| formula | case | functional | remark | binding energy of the Rh 3d5/2 photoemission line (zero at the Fermi level, calibrated using one measured line) [eV] | XPS chemical shift of Rh 3d5/2 from the substrate component [eV] | initial-state contribution to the Rh 3d5/2 core-level shift relative to the substrate peak [eV] | final-state (screening) contribution to the Rh 3d5/2 binding energy shift from the substrate line [eV] |
|---|---|---|---|---|---|---|---|
| clean Rh(111) | surface Rh atom (bonded to 9 Rh, and to I of the adsorbate; 0.1 Å above the adsorbate-free surface's top heavy atom; one of 3 alike) beside intact adsorbed HI, adsorption density 1.01 nm⁻² | r2SCAN ΔSCF on r2SCAN+rVV10 geometries | its lab check passed, but had no case like this; at best metastable, as a reacted form is lower | 306.88 | -0.34 | -0.45 | 0.11 |